Calculated properties

compound	symmetry	system	theory	vacuum work function [eV]
palladium copper antimonide Pd4Cu3Sb	No. 123	(312) slab	r2SCAN+rVV10	4.70
HfZr2 intermetallic	No. 191	(11-22) slab	r²SCAN	3.70
Co14Au intermetallic	No. 136	(001) slab	r²SCAN	4.56
MnBe2	P63/mmc	(11-22) surface	r²SCAN	4.49
Tl2BiTe3	Immm	(103) surface	RPBE	4.76
calcium palladium germanide Ca2Pd3Ge	No. 166	(11-23) slab	r²SCAN	3.42
Rb6PdGe2	R-3m	(01-12) surface	GGA-PBEsol	1.96
tantalum zinc boride Ta4ZnB	No. 124	(001) slab	GGA-PBEsol	4.83
Sc2AsSe(10-14)	No. 166	-	GGA-PBEsol	3.46
barium zirconium ruthenium oxide Ba3ZrRu2O9	No. 194	(11-20) slab	r²SCAN	4.60
strontium gallium tin nitride Sr2GaSnN	No. 11	(100) slab	r²SCAN	1.99
Cr3Si-type Mo3Si(310)	-	-	GGA-PBEsol	4.43
NiZnAl4 intermetallic	No. 141	(111) slab, spin-unpolarized	r²SCAN	4.44
palladium tin selenide PdSnSe	No. 198	(100) slab	r2SCAN+rVV10	5.02
Ba3Sn2 intermetallic	No. 127	(301) slab	r²SCAN	2.61
scandium rhodium antimonide ScRh2Sb	No. 225	(211) slab	r²SCAN	3.95
Fe2NiB	I-4	(110) surface	r²SCAN	4.51
Co4Al intermetallic	No. 87	(211) slab	r²SCAN	4.39
hafnium tantalum carbide HfTa2C2	No. 71	(010) slab	r²SCAN	3.88
titanium gold nitride Ti3AuN	No. 221	(110) slab	GGA-PBEsol	2.96
Ag2Te2Se(101)	No. 166	-	r2SCAN+rVV10	4.84
scandium zirconium oxide Sc2ZrO	No. 65	(100) slab	r²SCAN	3.53
AgAu intermetallic	No. 166	(01-12) slab	r²SCAN	4.74
NiCu2 intermetallic	No. 164	(10-10) slab, spin-unpolarized	GGA-PBEsol	4.82
K2Pt2Sn	C2/c	(111) surface	r2SCAN+rVV10	2.28
Ti2ZnAl intermetallic	No. 123	(102) slab	r²SCAN	4.36
Ag3Ge5P6(100)	No. 217	-	r²SCAN	4.66
CsCl-type HfOs(110)	-	-	r²SCAN	4.55
DyPdSn intermetallic	No. 62	(100) slab	r²SCAN	2.77
praseodymium manganese germanide PrMnGe	No. 129	(001) slab	r²SCAN	2.50
Ta8Ru	R-3	(2-1-13) surface	r2SCAN+rVV10	4.83
TiIr intermetallic	No. 65	(110) slab	r²SCAN	4.37